DFT results

| compound | system | theory | remark | result |
|---|---|---|---|---|
| SrTiO3 in the cubic Pm-3m structure with 4.17% of the O atoms replaced by Cl (2.1×10²¹ cm⁻³) | neutral dopants in a periodic supercell, undoped r2SCAN lattice parameters, without SOC | LAK on r2SCAN geometries | the same calculation in HSE06 missed its lab check; forms that distort the whole host were lower | m*_e,opt 0.806 m_e; bare plasma frequency ω_p 1.89 eV |
| amorphous GaZnO_x (Ga/Zn = 5/1) | Ga atom (bonded to 4 O; 3.23 Å from the defect) at an O vacancy holding one H (charge -1; as H on metal; the missing O was bonded to 2 Ga and 1 Zn; nearest metals Ga at 1.4 Å, Ga at 1.8 Å, Zn at 2.8 Å, Ga at 3.2 Å and Ga at 3.3 Å) | r2SCAN meta-GGA | such values missed their lab check; a learned potential made the glass; metals trap two of the electrons | ⁷¹Ga quadrupole coupling constant (C_Q) 7.9 MHz; quadrupolar asymmetry 0.65 |